Formula & Space group & System & Method & Result \\
\hline
monoclinic dimolybdenum phosphide & P21/m, #11 & (011) facet & RPBE & adsorption energy of N by RPBE -0.71 eV \\
monoclinic Zr6C5N & C2/m, #12 & (131) facet & RPBE & adsorption energy of N by RPBE -0.27 eV \\
monoclinic Ca2Y8Th2C15 & P2/m, #10 & (001) facet & RPBE & adsorption energy of N by RPBE -1.14 eV \\
hexagonal Pa2ZrN3 & P63/mmc, #194 & (10-10) facet & RPBE & adsorption energy of N by RPBE -3.13 eV \\
hcp cobalt metal & P63/mmc, #194 & (0001) facet, slab: large & RPBE & adsorption energy of N by RPBE -0.10 eV \\
tetragonal Ti4N5 & I4/m, #87 & - & RPBE & adsorption energy of N by RPBE 1.17 eV \\
orthorhombic LaThGeSi3 & Imm2, #44 & (001) facet & RPBE & adsorption energy of N by RPBE -0.26 eV \\
cubic Mn3Fe8Si5 & Pm-3m, #221 & (110) facet & RPBE & adsorption energy of N by RPBE -1.03 eV \\
tetragonal TmZrGa4 & I-4m2, #119 & (001) facet & RPBE & adsorption energy of N by RPBE -1.05 eV \\
monoclinic Ca2La4CoGe5 & P21/m, #11 & (001) facet & RPBE & adsorption energy of N by RPBE -1.60 eV \\
cubic Ti2Rh6B & Fm-3m, #225 & (111) facet & RPBE & adsorption energy of N by RPBE -0.15 eV; adsorption energy of O by RPBE -0.55 eV; adsorption energy of N less that of O by RPBE 0.40 eV \\
tetragonal BaCaZn & P4/nmm, #129 & (001) facet, slab: large & RPBE & adsorption energy of N by RPBE -0.83 eV \\